Computed values

| Compound | Symmetry | Case | Functional | Result | lab value |
|---|---|---|---|---|---|
| Sc2TcRu | Fm-3m, No. 225 | - | DFT (PBEsol) | crystallographic density D_x 7.43 g/cm3; density of states at the Fermi energy 1.13 per eV per atom | - |
| Sr2Bi2O2Se3 | C2/m, No. 12 | - | r2SCAN+rVV10 | crystallographic density D_x 6.56 g/cm3; decomposition energy (negative if stable) -42 meV per atom; cohesive energy of the solid 4.25 eV/atom | - |
| CaPbF6 | R-3 | - | r2SCAN+rVV10 | crystallographic density D_x 6.14 g/cm3; cohesive energy of the solid 4.20 eV/atom | - |
| MnICl | Pmn21 | - | r2SCAN+U+rVV10 | crystallographic density D_x 4.36 g/cm3; decomposition energy (negative if stable) 80 meV per atom | - |
| LiTaMoO6 | P-421m, No. 113 | - | r2SCAN meta-GGA | crystallographic density D_x 6.26 g/cm3; decomposition energy (negative if stable) 0 meV per atom; cohesive energy of the solid 6.15 eV/atom | - |
| Cu2Cr5Se8 | P-3m1, No. 164 | - | r2SCAN+rVV10 | crystallographic density D_x 5.85 g/cm3; decomposition energy (negative if stable) 58 meV per atom; cohesive energy of the solid 3.90 eV/atom; density of states at the Fermi energy 0.17 per eV per atom | - |
| Sc2OsSn | P4/mmm, No. 123 | - | r2SCAN meta-GGA | crystallographic density D_x 8.32 g/cm3; decomposition energy (negative if stable) 37 meV per atom; cohesive energy of the solid 5.44 eV/atom; density of states at the Fermi energy 0.24 per eV per atom | - |
| Co2Ga2S5 | C2, No. 5 | - | r2SCAN meta-GGA | crystallographic density D_x 3.83 g/cm3; decomposition energy (negative if stable) 13 meV per atom; cohesive energy of the solid 4.00 eV/atom | - |
| YPt4Ga | P6/mmm | - | r2SCAN meta-GGA | crystallographic density D_x 14.55 g/cm3; cohesive energy of the solid 5.80 eV/atom; density of states at the Fermi energy 0.36 per eV per atom | - |
| AgReO4 | Cmcm | - | r2SCAN meta-GGA | crystallographic density D_x 5.87 g/cm3; cohesive energy of the solid 5.02 eV/atom | AgReO4 (I41/a): density 7.05 g/cm³ (298 K) |
| K2AgAuCl6 | C2/m | - | r2SCAN+rVV10 | crystallographic density D_x 3.72 g/cm3; decomposition energy (negative if stable) 3 meV per atom; cohesive energy of the solid 2.96 eV/atom | - |
| CsK2BO3 | Pmmn, No. 59 | - | r2SCAN meta-GGA | crystallographic density D_x 3.50 g/cm3; decomposition energy (negative if stable) -5 meV per atom; cohesive energy of the solid 4.53 eV/atom | - |
| ArCr2CF2 | P-3m1, No. 164 | - | r2SCAN+rVV10 | crystallographic density D_x 4.04 g/cm3; decomposition energy (negative if stable) 87 meV per atom; cohesive energy of the solid 4.17 eV/atom | - |
| ThV2O6 | Cmmm, No. 65 | - | r2SCAN meta-GGA | crystallographic density D_x 6.56 g/cm3; decomposition energy (negative if stable) 51 meV per atom; cohesive energy of the solid 6.70 eV/atom; density of states at the Fermi energy 0.15 per eV per atom | - |
| double perovskite Ba2MnMoO6 | - | - | r2SCAN+U | crystallographic density D_x 6.28 g/cm3; decomposition energy (negative if stable) -38 meV per atom | - |
| RbIrF4 | C2/c, No. 15 | - | r2SCAN meta-GGA | crystallographic density D_x 6.43 g/cm3; decomposition energy (negative if stable) 79 meV per atom; cohesive energy of the solid 3.99 eV/atom | - |
| CdNbO3 | R-3c | no spin | r2SCAN meta-GGA | crystallographic density D_x 6.93 g/cm3; cohesive energy of the solid 5.34 eV/atom; density of states at the Fermi energy 0.39 per eV per atom | - |
| Sc3SbTe3 | Amm2, No. 38 | - | r2SCAN meta-GGA | crystallographic density D_x 5.27 g/cm3; decomposition energy (negative if stable) 34 meV per atom; cohesive energy of the solid 4.38 eV/atom; density of states at the Fermi energy 0.06 per eV per atom | - |
| TlInSe2 | P63/mmc | - | r2SCAN+rVV10 | crystallographic density D_x 7.44 g/cm3; decomposition energy (negative if stable) 17 meV per atom; cohesive energy of the solid 3.25 eV/atom | TlInSe2 (tetragonal, I4/mcm): density 7.18 g/cm³ (single crystal, 293 K) |
| K2MnPdCl6 | P21/c, No. 14 | - | r2SCAN+U | crystallographic density D_x 3.09 g/cm3; decomposition energy (negative if stable) 19 meV per atom | - |
| K2GeI6 | P4/mnc, No. 128 | - | r2SCAN+rVV10 | crystallographic density D_x 4.44 g/cm3; decomposition energy (negative if stable) 81 meV per atom; cohesive energy of the solid 2.46 eV/atom | - |
| RbScW2O8 | P-3m1, No. 164 | - | r2SCAN meta-GGA | crystallographic density D_x 4.68 g/cm3; decomposition energy (negative if stable) 6 meV per atom; cohesive energy of the solid 6.31 eV/atom | - |
| Ce3Ta2N6 | I4/mmm | - | r2SCAN meta-GGA | crystallographic density D_x 8.93 g/cm3; decomposition energy (negative if stable) -40 meV per atom; cohesive energy of the solid 6.77 eV/atom; density of states at the Fermi energy 0.49 per eV per atom | - |
| RbCu2Br3 | Cmcm | - | r2SCAN+rVV10 | crystallographic density D_x 4.62 g/cm3; decomposition energy (negative if stable) -2 meV per atom; cohesive energy of the solid 3.15 eV/atom | - |